DFT results

One H2 molecule in SnO2 glass (at one cell's lowest site, centred 2.7 Å from the nearest atom of the undisturbed glass, closest contact H to O 2.45 Å) was studied in rev-vdW-DF2 on r²SCAN+rVV10 geometries (remark: not checked against measurements; a learned potential made the glass; for the intact gas, which may also react with the glass), where its solution energy (from the free gas, negative if bound) equals -0.12 eV.
An added F atom (bonded to 2 Ga at 2.08 to 2.13 Å with an angle of 114°; 1.4 Å into the GaN from the interface at the Ga face (0001) of GaN) at an N vacancy with added F (charge +2; 1.4 Å into the GaN from the interface at the Ga face (0001) of GaN) in a stack of SiO2 on polar GaN surfaces was studied in HSE06 ΔSCF (remark: atoms' shifts narrowly missed their lab check; one small model of the interface), where its core-level F 1s binding energy (from the valence band maximum of GaN, calibrated to one measured line) equals 684.89 eV.
Within r²SCAN with half a core hole, an O atom (neighbours Ga at 1.81 Å (which has 4 O), Ga at 1.82 Å (4 O), Zn at 2.03 Å (5 O)) in amorphous GaZnO_x (Ga/Zn = 1/1) (defect-free, quenched sample 5, 1 eV broadening, energy scale calibrated to ZnO's measured peak) (remark: such values missed their lab check; a learned potential made the glass) is found to have an onset of the O K-edge absorption (where the cross-section reaches 0.25 Mb) of 532.89 eV, a centroid of the O K-edge absorption (over 528 to 548 eV) of 539.44 eV and a peak energy of the O K-edge absorption (the only peak) of 537.5 eV.
Within DFT (r2SCAN), V_N + O near the Si3N4/Si(001) interface (2.1 Å into the amorphous Si3N4 from interface 1) (remark: one site in one model; includes a wider rearrangement of the stack; the defect moves or rebonds away from this site; not checked against measurements) is found to have a passivation reaction energy (negative if exothermic) exchanging atoms with O2 molecules (Fermi level at mid-gap of Si) of -6.24 eV and a passivation reaction energy (negative if exothermic) from H2O, releasing H2 (Fermi level at mid-gap of Si) of -3.75 eV.